formula  symmetry  system  theory  remark  result
Ba2HoSbO6  Fm-3m  electrons  r2SCAN with spin–orbit coupling  -  thermopower at 300 K for a doping level of 1e+18 cm⁻³ -376 μV/K; thermopower at 300 K for a doping level of 1e+19 cm⁻³ -188 μV/K; thermopower at 300 K for a doping level of 1e+20 cm⁻³ -58 μV/K; thermopower at 300 K for a doping level of 1e+21 cm⁻³ -37 μV/K
hexagonal CaNiO₃  P6₃mc, No. 186  positive charge carriers (holes)  r2SCAN+U with spin–orbit coupling  -  thermopower at 300 K for a doping level of 1e+18 cm⁻³ 567 μV/K; thermopower at 300 K for a doping level of 1e+19 cm⁻³ 370 μV/K; thermopower at 300 K for a doping level of 1e+20 cm⁻³ 183 μV/K; thermopower at 300 K for a doping level of 1e+21 cm⁻³ 45 μV/K
Sr3Sc2TeO9  P-3m1  electrons  HSE06 with spin–orbit coupling  -  thermopower at 300 K for a doping level of 1e+18 cm⁻³ -446 μV/K; thermopower at 300 K for a doping level of 1e+19 cm⁻³ -253 μV/K; thermopower at 300 K for a doping level of 1e+20 cm⁻³ -106 μV/K; thermopower at 300 K for a doping level of 1e+21 cm⁻³ -90 μV/K
Li6O(PO4)Br  F-43m  electrons  r2SCAN with spin–orbit coupling  -  thermopower at 300 K for a doping level of 1e+18 cm⁻³ -416 μV/K; thermopower at 300 K for a doping level of 1e+19 cm⁻³ -224 μV/K; thermopower at 300 K for a doping level of 1e+20 cm⁻³ -75 μV/K
SrCa5Se6  C2/m  electrons  HSE06 with spin–orbit coupling  -  thermopower at 300 K for a doping level of 1e+18 cm⁻³ -489 μV/K; thermopower at 300 K for a doping level of 1e+19 cm⁻³ -294 μV/K; thermopower at 300 K for a doping level of 1e+20 cm⁻³ -120 μV/K; thermopower at 300 K for a doping level of 1e+21 cm⁻³ -28 μV/K
monoclinic Ag₂Ga₂SeS₃  C2, No. 5  positive charge carriers (holes)  HSE06 with spin–orbit coupling  -  thermopower at 300 K for a doping level of 1e+18 cm⁻³ 503 μV/K; thermopower at 300 K for a doping level of 1e+19 cm⁻³ 312 μV/K; thermopower at 300 K for a doping level of 1e+20 cm⁻³ 163 μV/K; thermopower at 300 K for a doping level of 1e+21 cm⁻³ 82 μV/K
LiZnN  F-43m  holes  HSE06 with spin–orbit coupling  -  thermopower at 300 K for a doping level of 1e+18 cm⁻³ 610 μV/K; thermopower at 300 K for a doping level of 1e+19 cm⁻³ 412 μV/K; thermopower at 300 K for a doping level of 1e+20 cm⁻³ 220 μV/K; thermopower at 300 K for a doping level of 1e+21 cm⁻³ 71 μV/K
monoclinic Zn₂InO₂(PO₄)  C2/c, No. 15  positive charge carriers (holes)  r2SCAN with spin–orbit coupling  -  thermopower at 300 K for a doping level of 1e+18 cm⁻³ 703 μV/K; thermopower at 300 K for a doping level of 1e+19 cm⁻³ 505 μV/K; thermopower at 300 K for a doping level of 1e+20 cm⁻³ 310 μV/K; thermopower at 300 K for a doping level of 1e+21 cm⁻³ 134 μV/K
tetragonal AgCuInGaTe₄  I-4, No. 82  mobile electrons  HSE06 with spin–orbit coupling  -  thermopower at 300 K for a doping level of 1e+18 cm⁻³ -192 μV/K; thermopower at 300 K for a doping level of 1e+19 cm⁻³ -64 μV/K; thermopower at 300 K for a doping level of 1e+20 cm⁻³ -50 μV/K
InNbO3  R-3  electrons  r2SCAN with spin–orbit coupling  The undoped crystal's own electrons and holes change the coefficient by 10 μV/K or more up to 10¹⁸ per cm³ at 900 K, and the second set's often at heavier doping and lower temperature too. Those values hang on the gap, and on giving electrons and holes the same relaxation time. r2SCAN usually makes a gap too narrow. HSE06 gives these bands a gap of 1.53 eV  thermopower at 300 K for a doping level of 1e+18 cm⁻³ -721 μV/K; thermopower at 300 K for a doping level of 1e+19 cm⁻³ -523 μV/K; thermopower at 300 K for a doping level of 1e+20 cm⁻³ -325 μV/K; thermopower at 300 K for a doping level of 1e+21 cm⁻³ -131 μV/K
rutile titanium dioxide  -  positive charge carriers (holes)  HSE06 with spin–orbit coupling  -  thermopower at 300 K for a doping level of 1e+18 cm⁻³ 597 μV/K; thermopower at 300 K for a doping level of 1e+19 cm⁻³ 399 μV/K; thermopower at 300 K for a doping level of 1e+20 cm⁻³ 206 μV/K; thermopower at 300 K for a doping level of 1e+21 cm⁻³ 56 μV/K
triclinic FeSi₄P₄  P1, No. 1  positive charge carriers (holes)  r2SCAN with spin–orbit coupling  The undoped crystal's own electrons and holes change the coefficient by 10 μV/K or more up to 10¹⁸ per cm³ at 900 K, and the second set's often at heavier doping and lower temperature too. Those values hang on the gap, and on giving electrons and holes the same relaxation time. r2SCAN usually makes a gap too narrow. HSE06 gives these bands a gap of 1.76 eV  thermopower at 300 K for a doping level of 1e+18 cm⁻³ 674 μV/K; thermopower at 300 K for a doping level of 1e+19 cm⁻³ 477 μV/K; thermopower at 300 K for a doping level of 1e+20 cm⁻³ 292 μV/K; thermopower at 300 K for a doping level of 1e+21 cm⁻³ 148 μV/K
monoclinic ScGa₃N₄  Cm, No. 8  positive charge carriers (holes)  HSE06 with spin–orbit coupling  -  thermopower at 300 K for a doping level of 1e+18 cm⁻³ 673 μV/K; thermopower at 300 K for a doping level of 1e+19 cm⁻³ 476 μV/K; thermopower at 300 K for a doping level of 1e+20 cm⁻³ 283 μV/K; thermopower at 300 K for a doping level of 1e+21 cm⁻³ 115 μV/K
Be2SnGeAs4  I-4  holes  r2SCAN with spin–orbit coupling  The undoped crystal's own electrons and holes change the coefficient by 10 μV/K or more up to 10¹⁸ per cm³ at 900 K, and the second set's often at heavier doping and lower temperature too. Those values hang on the gap, and on giving electrons and holes the same relaxation time. r2SCAN usually makes a gap too narrow. HSE06 gives these bands a gap of 1.19 eV  thermopower at 300 K for a doping level of 1e+18 cm⁻³ 384 μV/K; thermopower at 300 K for a doping level of 1e+19 cm⁻³ 216 μV/K; thermopower at 300 K for a doping level of 1e+20 cm⁻³ 95 μV/K; thermopower at 300 K for a doping level of 1e+21 cm⁻³ 35 μV/K
triclinic TlC₃H₂S  P-1, No. 2  positive charge carriers (holes)  HSE06 with spin–orbit coupling  -  thermopower at 300 K for a doping level of 1e+18 cm⁻³ 651 μV/K; thermopower at 300 K for a doping level of 1e+19 cm⁻³ 453 μV/K; thermopower at 300 K for a doping level of 1e+20 cm⁻³ 258 μV/K; thermopower at 300 K for a doping level of 1e+21 cm⁻³ 78 μV/K
double perovskite LiLa₂SbO₆  -  mobile electrons  r2SCAN with spin–orbit coupling  -  thermopower at 300 K for a doping level of 1e+18 cm⁻³ -508 μV/K; thermopower at 300 K for a doping level of 1e+19 cm⁻³ -312 μV/K; thermopower at 300 K for a doping level of 1e+20 cm⁻³ -136 μV/K; thermopower at 300 K for a doping level of 1e+21 cm⁻³ -30 μV/K
monoclinic AgIn(SO₄)₂  C2/m, No. 12  mobile electrons  HSE06 with spin–orbit coupling  -  thermopower at 300 K for a doping level of 1e+18 cm⁻³ -404 μV/K; thermopower at 300 K for a doping level of 1e+19 cm⁻³ -213 μV/K; thermopower at 300 K for a doping level of 1e+20 cm⁻³ -69 μV/K
SrBiO3  R-3c  electrons  r2SCAN with spin–orbit coupling  The undoped crystal's own electrons and holes change the coefficient by 10 μV/K or more up to 10²¹ per cm³ at 300 K, up to 10²¹ at 600 K and up to 10²¹ at 900 K, and the second set's often at heavier doping and lower temperature too. Those values, of which some even have their sign reversed, hang on the overlap, and on giving electrons and holes the same relaxation time. r2SCAN can close a real gap. HSE06 gives these bands no gap  thermopower at 300 K for a doping level of 1e+18 cm⁻³ 5 μV/K; thermopower at 300 K for a doping level of 1e+19 cm⁻³ 5 μV/K; thermopower at 300 K for a doping level of 1e+20 cm⁻³ 5 μV/K; thermopower at 300 K for a doping level of 1e+21 cm⁻³ 5 μV/K
Ag2Zn2TeO6  C2/m  electrons  HSE06 with spin–orbit coupling  -  thermopower at 300 K for a doping level of 1e+18 cm⁻³ -384 μV/K; thermopower at 300 K for a doping level of 1e+19 cm⁻³ -196 μV/K; thermopower at 300 K for a doping level of 1e+20 cm⁻³ -60 μV/K
monoclinic CaSn₅Se₆  C2/m, No. 12  mobile electrons  r2SCAN with spin–orbit coupling  The undoped crystal's own electrons and holes change the coefficient by 10 μV/K or more up to 10¹⁹ per cm³ at 600 K and up to 10¹⁹ at 900 K, and the second set's often at heavier doping and lower temperature too. Those values hang on the gap, and on giving electrons and holes the same relaxation time. r2SCAN usually makes a gap too narrow. HSE06 gives these bands a gap of 0.35 eV  thermopower at 300 K for a doping level of 1e+18 cm⁻³ -314 μV/K; thermopower at 300 K for a doping level of 1e+19 cm⁻³ -175 μV/K; thermopower at 300 K for a doping level of 1e+20 cm⁻³ -85 μV/K; thermopower at 300 K for a doping level of 1e+21 cm⁻³ -27 μV/K
tetragonal indium(III) telluride (In₂Te₃)  I4₁md, No. 109  positive charge carriers (holes)  HSE06 with spin–orbit coupling  -  thermopower at 300 K for a doping level of 1e+18 cm⁻³ 384 μV/K; thermopower at 300 K for a doping level of 1e+19 cm⁻³ 199 μV/K; thermopower at 300 K for a doping level of 1e+20 cm⁻³ 80 μV/K; thermopower at 300 K for a doping level of 1e+21 cm⁻³ 34 μV/K
Ba3SrMg4F16  Cm  holes  HSE06 with spin–orbit coupling  The holes are so heavy that they may hop rather than move in bands, which the calculation assumes  thermopower at 300 K for a doping level of 1e+18 cm⁻³ 716 μV/K; thermopower at 300 K for a doping level of 1e+19 cm⁻³ 517 μV/K; thermopower at 300 K for a doping level of 1e+20 cm⁻³ 318 μV/K; thermopower at 300 K for a doping level of 1e+21 cm⁻³ 114 μV/K
triclinic CsSnSe₃  P-1, No. 2  mobile electrons  HSE06 with spin–orbit coupling  -  thermopower at 300 K for a doping level of 1e+18 cm⁻³ -458 μV/K; thermopower at 300 K for a doping level of 1e+19 cm⁻³ -264 μV/K; thermopower at 300 K for a doping level of 1e+20 cm⁻³ -105 μV/K; thermopower at 300 K for a doping level of 1e+21 cm⁻³ -33 μV/K
X2-scandium oxyorthosilicate  -  positive charge carriers (holes)  r2SCAN with spin–orbit coupling  -  thermopower at 300 K for a doping level of 1e+18 cm⁻³ 738 μV/K; thermopower at 300 K for a doping level of 1e+19 cm⁻³ 539 μV/K; thermopower at 300 K for a doping level of 1e+20 cm⁻³ 341 μV/K; thermopower at 300 K for a doping level of 1e+21 cm⁻³ 139 μV/K
monoclinic CuNb₃O₈  P2₁/c, No. 14  mobile electrons  HSE06 with spin–orbit coupling  The electrons are so heavy that they may hop rather than move in bands, which the calculation assumes  thermopower at 300 K for a doping level of 1e+18 cm⁻³ -677 μV/K; thermopower at 300 K for a doping level of 1e+19 cm⁻³ -479 μV/K; thermopower at 300 K for a doping level of 1e+20 cm⁻³ -284 μV/K; thermopower at 300 K for a doping level of 1e+21 cm⁻³ -115 μV/K
hexagonal dysprosium hydroxide  P6₃/m, No. 176  mobile electrons  r2SCAN with spin–orbit coupling  -  thermopower at 300 K for a doping level of 1e+18 cm⁻³ -422 μV/K; thermopower at 300 K for a doping level of 1e+19 cm⁻³ -230 μV/K; thermopower at 300 K for a doping level of 1e+20 cm⁻³ -78 μV/K
tetragonal CdZnTe₂  P-4m2, No. 115  mobile electrons  r2SCAN with spin–orbit coupling  -  thermopower at 300 K for a doping level of 1e+18 cm⁻³ -208 μV/K; thermopower at 300 K for a doping level of 1e+19 cm⁻³ -69 μV/K
orthorhombic MgB₁₂C₂  -  mobile electrons  r2SCAN with spin–orbit coupling  -  thermopower at 300 K for a doping level of 1e+18 cm⁻³ -548 μV/K; thermopower at 300 K for a doping level of 1e+19 cm⁻³ -354 μV/K; thermopower at 300 K for a doping level of 1e+20 cm⁻³ -181 μV/K; thermopower at 300 K for a doping level of 1e+21 cm⁻³ -46 μV/K
cubic LiGaRh₄O₈  F-43m, No. 216  mobile electrons  HSE06 with spin–orbit coupling  -  thermopower at 300 K for a doping level of 1e+18 cm⁻³ -513 μV/K; thermopower at 300 K for a doping level of 1e+19 cm⁻³ -317 μV/K; thermopower at 300 K for a doping level of 1e+20 cm⁻³ -139 μV/K; thermopower at 300 K for a doping level of 1e+21 cm⁻³ -37 μV/K
hexagonal ScAuSi  P-6m2, No. 187  mobile electrons  HSE06 with spin–orbit coupling  -  thermopower at 300 K for a doping level of 1e+18 cm⁻³ -3 μV/K; thermopower at 300 K for a doping level of 1e+19 cm⁻³ -3 μV/K; thermopower at 300 K for a doping level of 1e+20 cm⁻³ -6 μV/K; thermopower at 300 K for a doping level of 1e+21 cm⁻³ -30 μV/K
orthorhombic CsBaPS₄  Pnma, No. 62  positive charge carriers (holes)  r2SCAN with spin–orbit coupling  -  thermopower at 300 K for a doping level of 1e+18 cm⁻³ 623 μV/K; thermopower at 300 K for a doping level of 1e+19 cm⁻³ 425 μV/K; thermopower at 300 K for a doping level of 1e+20 cm⁻³ 228 μV/K; thermopower at 300 K for a doping level of 1e+21 cm⁻³ 48 μV/K
hexagonal YAuGe  P6₃mc, No. 186  positive charge carriers (holes)  HSE06 with spin–orbit coupling  -  thermopower at 300 K for a doping level of 1e+18 cm⁻³ -30 μV/K; thermopower at 300 K for a doping level of 1e+19 cm⁻³ -29 μV/K; thermopower at 300 K for a doping level of 1e+20 cm⁻³ -8 μV/K